Relaxed structures from a DFT study of RuCpEt(CO)2 adsorbed on Si(100)-(2×1), with one Cl on each dimer atom

They can include metastable forms and reference structures, such as a clean host or a free molecule. Learned potentials proposed many of the starting structures, and made any amorphous part.

A slab (C9Cl8H26O2RuSi56), relaxed in r2SCAN+rVV10 with the first 32 atoms held:
102
Lattice="10.8715 0 0 0 10.8715 0 0 0 32" pbc="T T F"
H 0.805 0.805 5.004
H 6.24 0.804 5
H 1.913 1.913 5.004
H 7.35 1.914 5
H 3.523 3.523 5.004
H 8.958 3.522 5
H 4.63 4.63 5.004
H 10.068 4.632 5
H 0.804 6.24 5
H 6.241 6.241 5.004
H 7.348 7.348 5.004
H 1.914 7.35 5
H 3.522 8.958 5
H 8.959 8.959 5.004
H 4.632 10.068 5
H 10.066 10.066 5.004
Si 0 0 5.927
Si 5.436 0 5.927
Si 2.718 2.718 5.927
Si 8.154 2.718 5.927
Si 0 5.436 5.927
Si 5.436 5.436 5.927
Si 2.718 8.154 5.927
Si 8.154 8.154 5.927
Si 4.077 1.359 7.286
Si 9.513 1.359 7.286
Si 1.359 4.077 7.286
Si 6.795 4.077 7.286
Si 4.077 6.795 7.286
Si 9.513 6.795 7.286
Si 1.359 9.513 7.286
Si 6.795 9.513 7.286
Si 8.131 0.023 8.643
Si 5.457 2.697 8.644
Si 10.85 2.74 8.642
Si 8.176 5.414 8.642
Si 2.698 5.456 8.644
Si 0.022 8.132 8.643
Si 5.414 8.176 8.641
Si 2.74 10.85 8.642
Si 1.361 1.361 9.92
Si 4.078 4.076 9.926
Si 6.792 6.794 9.92
Si 9.512 9.513 9.921
Si 6.794 1.36 10.079
Si 9.513 4.076 10.076
Si 1.36 6.794 10.077
Si 4.078 9.513 10.076
Si 0.001 0.003 11.239
Si 2.718 2.716 11.248
Si 5.437 5.436 11.248
Si 8.149 8.154 11.24
Si 5.434 0.001 11.476
Si 8.154 2.72 11.475
Si 0.002 5.432 11.472
Si 2.721 8.153 11.471
Si 9.582 1.297 12.722
Si 4.01 1.422 12.732
Si 1.425 4.01 12.728
Si 6.731 4.142 12.731
Si 4.141 6.729 12.727
Si 9.444 6.857 12.713
Si 6.858 9.447 12.726
Si 1.297 9.582 12.715
Si 2.21 0.5 13.945
Si 0.503 2.215 13.945
Si 4.931 3.222 13.941
Si 3.22 4.934 13.944
Si 7.652 5.943 13.94
Si 5.937 7.651 13.941
Si 10.371 8.653 13.915
Si 8.664 10.367 13.925
Cl 10.868 8.135 15.842
Cl 0.009 2.722 15.873
Cl 5.431 2.725 15.877
Cl 2.721 5.425 15.875
Cl 8.166 5.466 15.879
Cl 5.44 8.142 15.88
Cl 2.687 10.852 15.88
Cl 8.175 10.868 15.868
H 8.167 8.314 17.4
O 0.167 5.338 18.011
H 2.07 7.586 18.085
H 0.369 9.404 18.295
C 8.167 8.305 18.478
C 10.652 6.213 18.657
H 2.817 9.046 18.726
C 2.076 8.266 18.94
H 7.321 6.288 18.966
H 8.999 10.303 19
C 0.708 8.873 19.187
C 7.712 7.232 19.312
C 8.582 9.363 19.325
Ru 9.95 7.56 19.707
H 2.439 7.703 19.803
H 0.758 9.6 20.003
C 7.864 7.629 20.659
C 8.415 8.953 20.673
C 0.102 6.989 21.136
H 7.612 7.04 21.527
H 8.632 9.542 21.55
O 0.72 6.634 22.042

A slab (C9Cl8H26O2RuSi56), relaxed in r2SCAN+rVV10 with the first 32 atoms held:
102
Lattice="10.8715 0 0 0 10.8715 0 0 0 32" pbc="T T F"
H 0.805 0.805 5.004
H 6.24 0.804 5
H 1.913 1.913 5.004
H 7.35 1.914 5
H 3.523 3.523 5.004
H 8.958 3.522 5
H 4.63 4.63 5.004
H 10.068 4.632 5
H 0.804 6.24 5
H 6.241 6.241 5.004
H 7.348 7.348 5.004
H 1.914 7.35 5
H 3.522 8.958 5
H 8.959 8.959 5.004
H 4.632 10.068 5
H 10.066 10.066 5.004
Si 0 0 5.927
Si 5.436 0 5.927
Si 2.718 2.718 5.927
Si 8.154 2.718 5.927
Si 0 5.436 5.927
Si 5.436 5.436 5.927
Si 2.718 8.154 5.927
Si 8.154 8.154 5.927
Si 4.077 1.359 7.286
Si 9.513 1.359 7.286
Si 1.359 4.077 7.286
Si 6.795 4.077 7.286
Si 4.077 6.795 7.286
Si 9.513 6.795 7.286
Si 1.359 9.513 7.286
Si 6.795 9.513 7.286
Si 8.132 0.022 8.642
Si 5.458 2.696 8.642
Si 10.85 2.74 8.643
Si 8.174 5.415 8.644
Si 2.697 5.458 8.642
Si 0.022 8.131 8.642
Si 5.414 8.175 8.644
Si 2.74 10.849 8.643
Si 1.36 1.359 9.922
Si 4.079 4.078 9.921
Si 6.793 6.795 9.926
Si 9.512 9.511 9.92
Si 6.795 1.359 10.076
Si 9.512 4.077 10.077
Si 1.36 6.795 10.076
Si 4.077 9.512 10.079
Si 2.721 2.719 11.241
Si 5.434 5.435 11.249
Si 8.154 8.156 11.245
Si 0.002 10.867 11.241
Si 5.437 0.001 11.474
Si 8.152 2.718 11.473
Si 0 5.437 11.471
Si 2.718 8.153 11.475
Si 9.578 1.29 12.716
Si 4.012 1.426 12.723
Si 1.426 4.012 12.718
Si 6.728 4.14 12.73
Si 4.139 6.728 12.73
Si 9.45 6.863 12.723
Si 6.861 9.45 12.728
Si 1.294 9.578 12.726
Si 2.218 0.503 13.937
Si 0.505 2.211 13.921
Si 4.927 3.222 13.942
Si 3.215 4.931 13.943
Si 7.65 5.944 13.931
Si 5.938 7.653 13.938
Si 10.372 8.655 13.944
Si 8.662 10.369 13.938
Cl 10.865 2.708 15.849
Cl 2.718 0.017 15.869
Cl 8.171 0.007 15.876
Cl 5.411 2.734 15.886
Cl 2.707 5.406 15.881
Cl 8.146 5.461 15.874
Cl 5.446 8.143 15.877
Cl 10.869 8.157 15.874
H 8.161 2.845 17.244
O 0.201 10.804 18.125
H 2.014 2.235 18.206
C 8.095 2.85 18.32
H 0.259 4.013 18.26
C 10.62 0.817 18.711
H 7.286 0.81 18.789
H 2.688 3.737 18.828
H 8.825 4.883 18.869
C 1.958 2.946 19.034
C 7.622 1.773 19.141
C 0.563 3.521 19.188
C 8.419 3.931 19.178
Ru 9.818 2.179 19.669
H 2.29 2.426 19.936
H 0.549 4.277 19.977
C 7.674 2.192 20.489
C 8.179 3.534 20.517
C 10.778 1.691 21.171
H 7.385 1.607 21.348
H 8.322 4.141 21.397
O 0.482 1.387 22.121
